First-principles data

Within MACE-MPA-0 (machine-learned potential), HfFe2Ge (Fm-3m) (remark: without LO-TO splitting) is found to have a highest zone-center phonon of 229 cm⁻¹.

Within PET-MAD-S 1.6 (machine-learned potential), Pb6S2SeTe3 (C2/m) (remark: without LO-TO splitting) is found to have a highest zone-center phonon of 157 cm⁻¹.

ZnCu6Pt5 (Immm, orthorhombic) was studied in PET-OMat-S (machine-learned potential) (remark: without LO-TO splitting), where its highest zone-center phonon equals 221 cm⁻¹.

Within PET-MAD-S 1.6 (machine-learned potential), Cu3Rh3Ir (P6_3/m, hexagonal) (remark: without LO-TO splitting) is found to have a highest zone-center phonon of 238 cm⁻¹.